DFT results

Formula & Symmetry & Functional & Result \\
\hline
Al2RuZr & P4/mmm & r²SCAN & average volume of zirconium atoms by Bader partitioning 17.7 Å3; average volume of ruthenium atoms by Bader partitioning 25.6 Å3; average volume of aluminum atoms by Bader partitioning 10.7 Å3 \\
Co2Nb8PdSb4 & I-42m & r²SCAN & average volume of niobium atoms by Bader partitioning 15.8 Å3; average volume of cobalt atoms by Bader partitioning 13.7 Å3; average volume of palladium atoms by Bader partitioning 20.4 Å3; average volume of antimony atoms by Bader partitioning 24.5 Å3 \\
CdCuDy & P-62m & r²SCAN & average volume of dysprosium atoms by Bader partitioning 18.0 Å3; average volume of copper atoms by Bader partitioning 20.0 Å3; average volume of cadmium atoms by Bader partitioning 23.3 Å3 \\
CrCu2Pd9 & P4/mmm & r²SCAN & average volume of chromium atoms by Bader partitioning 10.5 Å3; average volume of palladium atoms by Bader partitioning 15.5 Å3; average volume of copper atoms by Bader partitioning 11.2 Å3 \\